## freestanding anatase-phase (I41/amd) TiO2 nanosheet with (001) faces and 3 cation layers, unpassivated
r2SCAN+rVV10 results
remark: not checked against measurements; these methods wrongly put other TiO2 phases below rutile
energy difference ΔE relative to the bulk tetragonal rutile (P42/mnm) phase: 796.1 meV per cation
energy of the parent bulk crystal relative to bulk rutile (P42/mnm): -4.3 meV per cation